{"compound": "Y3Pd2In3", "space_group": "P-62m, No. 189", "system": "under biaxial strain of -0.8% in the (0001) plane", "method": "PET-MAD-S 1.6 (machine-learned potential)", "volume [Å³/atom]": 23.3}
{"compound": "MgCdSSe", "space_group": "R3m, No. 160", "system": "uniaxial strain ε = -0.75% along [0001]", "method": "r2SCAN", "volume [Å³/atom]": 25.7}
{"compound": "TaGaO2", "space_group": "R-3m, No. 166", "method": "PBEsol", "formation energy [eV/atom]": -1.76}
{"compound": "FeGa", "space_group": "Pm-3m, No. 221", "system": "lattice fixed to that of AgGa", "method": "GAM", "net magnetic moment [μB/atom]": 1.47}
{"compound": "NaAlSiS4", "space_group": "I-4, No. 82", "method": "LDA", "remark": "doubtful", "mean electron effective mass [m_e]": 0.38}
{"compound": "tetragonal thallium indium ditelluride", "space_group": "I4/mcm, No. 140", "method": "HSE06@PBE", "calculated band gap [eV]": 1.04, "measured": "band gap 0.86 eV (indirect)"}
{"compound": "Cd3Mg2Se5", "space_group": "Imm2", "method": "SevenNet-0+D3(BJ) (machine-learned potential)", "volume [Å³/atom]": 27.6}
{"compound": "hexagonal strontium nickelate", "system": "under biaxial strain of +0.8% in the (11-20) plane", "method": "HSE06", "strain normal to the (11-20) plane [%]": -0.409}